Calculated properties

According to r2SCAN molecular dynamics, the recoil ejection of O from the surface of O-modified TiN(100) (N → 2 O, 8.4 per nm²), initially bare (0.71 nm² slab at 0 K, O launched at 11.51 eV along the outward normal from 0.21 Å below the top atom, 3 bonds to substrate Ti, single run) has an elevation of O relative to its starting height at an elapsed time of 48.95 fs of 3.52 Å and an elevation of O relative to its starting height at an elapsed time of 63.02 fs of 4.06 Å.

At the r2SCAN molecular dynamics level, the recoil ejection of O from the surface of aminated monoclinic HfO$_{2}$(001) with 3.8 bridging NH$_{2}$ and 3.8 bridging OH per nm² (1.06 nm² slab at 0 K, O launched at 12.42 eV along the outward normal from 2.63 Å below the top atom, 3 bonds to substrate Hf, single run) shows an elevation of O relative to its starting height at an elapsed time of 42.02 fs of 3.55 Å, an elevation of O relative to its starting height at an elapsed time of 51.02 fs of 4.01 Å, an elevation of O relative to its starting height at an elapsed time of 63.02 fs of 4.55 Å and an elevation of O relative to its starting height at an elapsed time of 75.02 fs of 5.05 Å.